DFT results

r2SCAN gives WPt2 (Immm) (-2.25% uniaxial strain along [100]) a longest W–neighbour distance in the first coordination sphere of 2.799 Å and a mean strain normal to the load axis of 0.609 %.
r2SCAN gives Ba2WO5 (Pnma) (uniaxially strained by +3.6% along [100]) a longest W–neighbour distance in the first coordination sphere of 2.111 Å and a mean strain normal to the load axis of -0.816 %.